{"formula": "W (110) on top of CaO (001)", "xc": "r2SCAN+rVV10", "interface distance d_int [Å]": 2.46}